Calculated properties

Compound	Symmetry	Case	Theory	Remark	Defect formation enthalpy ΔHf [eV]
In4 S1 Se1 Te2	#156	neutral S-on-Se antisite defect, 32-atom cell, from the pure elements	MACE-MPA-0 (machine-learned potential)	doubtful: it includes the strain energy of another functional's geometry	0.01
Hf1 S2 Se2 Sn1	#6	neutral interstitial Hf, 24-atom cell, from the pure elements	PBE+D3(BJ)	-	-3.07
Ga2Al2GeO8	C2/m	neutral Ge-on-Ga antisite, 26-atom cell, from the pure elements	DFT (PBE)	-	2.42
high-temperature tetragonal NbPO5	-	neutral Nb vacancy, 28-atom cell, from the pure elements	DFT (PBEsol)	-	18.58
niccolite (NiAs)	-	neutral Ni vacancy, 32-atom cell, Ni-rich	MACE-MPA-0 (machine-learned potential)	-	0.78
As2 K4 Zn1	#166	neutral K vacancy (10-fold site), 28-atom cell, from the pure elements	SevenNet-l3i5 (machine-learned potential)	-	1.15
As1 Bi1 Li2 Mg2	#25	neutral Mg vacancy (3-fold site), 36-atom cell, from the pure elements	PBE+D3(BJ)	doubtful: it includes the strain energy of another functional's geometry	1.62
spinel Sc2ZnS4	-	neutral S vacancy, 28-atom cell, from the pure elements	PET-OMat-S (machine-learned potential)	-	3.49